First-principles data

At the r²SCAN+rVV10 level, C20H34N4O4S2 (P-1) shows an electrons per atom (filled shells, N 2p) of 3.8, a band centre from the valence band top (filled shells, N 2p) of -5.32 eV, an electrons per atom (filled shells, S 3p) of 3.9 and a band centre from the valence band top (filled shells, S 3p) of -3.79 eV. At the r²SCAN + SOC level, SrTa2O6 (C2/m) shows a valence spin splitting of 0.00 meV, a valence spin splitting coefficient α of 0.00 eV Å, a conduction spin splitting of 0.00 meV and a conduction spin splitting coefficient α of 0.00 eV Å.